Simulation summary

RuAl(110) with 1.0 Cl per nm² on its terrace, etch step *Al + *Cl → AlCl(g) (the Al is an adatom, and takes Cl from the terrace), 1.00 nm² cell by r2SCAN+rVV10 (remark: r2SCAN+rVV10's magnetism here may be an artefact) -> Al-Cl separation at the saddle point (bond formed in the reaction) 2.41 Å, Ru-Cl distance at the transition state, a bond that the reaction breaks, shorter of two 3.16 Å, Ru-Cl distance at the transition state, a bond that the reaction breaks, longer of two 3.18 Å, lower bound on the magnitude of the transition-state imaginary frequency 97 1/cm